First-principles data

Q: What does PET-OMat-S (machine-learned potential) give for Ni5Sn (Cmmm)?
A: The lowest optical phonon at the zone centre (negative if imaginary) is 132.3 cm⁻¹.

Q: What does DFT-PBEsol give for Al$_{5}$P$_{2}$AsSb$_{2}$ (Imm2)?
A: The lowest optical phonon at the zone centre (negative if imaginary) is 54.25 cm⁻¹.

Q: What does HISS give for NbWMo4 (Cmmm)?
A: The lowest optical phonon at the zone centre (negative if imaginary) is 168.8 cm⁻¹.

Q: What does DFT-PBEsol give for Ag$_{3}$InSn$_{2}$ (P6/mmm)?
A: The lowest optical phonon at the zone centre (negative if imaginary) is 42.22 cm⁻¹.

Q: What does DFT-PBEsol give for YSc$_{4}$GaN$_{6}$ (P3m1)?
A: The lowest optical phonon at the zone centre (negative if imaginary) is 84.45 cm⁻¹.

Task: estimate the DFT-PBEsol result for MoRuCo (P2$_{1}$/m).
Answer: lowest optical phonon at the zone centre (negative if imaginary) 160.9 cm⁻¹

Q: What does DFT-PBEsol give for HgCdSeTe (R3m) (on the lattice of HgMgSeTe)?
A: The lowest optical phonon at the zone centre (negative if imaginary) is 20.35 cm⁻¹.

Q: What does MACE-MPA-0 (machine-learned potential) give for Zr$_{3}$Pt$_{3}$Ge$_{2}$Si (P-62m)?
A: The lowest optical phonon at the zone centre (negative if imaginary) is 48.39 cm⁻¹.

Task: estimate the PET-OMat-S (machine-learned potential) result for Nb2Ti3N5 (P-6m2).
Answer: lowest optical phonon at the zone centre (negative if imaginary) 96.40 cm⁻¹

Task: estimate the MACE-MPA-0 (machine-learned potential) result for NiCu$_{4}$In$_{3}$ (P3m1) (remark: doubtful: it relaxed to a cell whose proportions differ from the given one's by over 8%).
Answer: lowest optical phonon at the zone centre (negative if imaginary) 24.58 cm⁻¹

Task: estimate the EAM (force field) result for CoPd$_{3}$Ni$_{4}$ (I4/mmm).
Answer: lowest optical phonon at the zone centre (negative if imaginary) 104.5 cm⁻¹

Q: What does PET-MAD-S 1.6 (machine-learned potential) give for Ge3Sn4C3 (R3m)?
A: The lowest optical phonon at the zone centre (negative if imaginary) is 12.28 cm⁻¹.

Q: What does SevenNet-l3i5+D3(BJ) (machine-learned potential) give for In$_{2}$GaSe$_{2}$S (P3m1)?
A: The lowest optical phonon at the zone centre (negative if imaginary) is 12.94 cm⁻¹.

Task: estimate the SevenNet-l3i5 (machine-learned potential) result for MgInSnBi (P4mm).
Answer: lowest optical phonon at the zone centre (negative if imaginary) 18.00 cm⁻¹

Task: estimate the DFT (LDA) result for HgZnSSe (R3m) (+3% biaxial strain in the (0001) plane).
Answer: lowest optical phonon at the zone centre (negative if imaginary) 35.25 cm⁻¹

Q: What does DFT-PBEsol give for GaAl$_{4}$N$_{5}$ (I-4) (+3% uniaxial strain along [110])?
A: The lowest optical phonon at the zone centre (negative if imaginary) is 242.6 cm⁻¹, the mean electronic relative permittivity is 4.883 and the long-wavelength refractive index (mean over directions) is 2.210.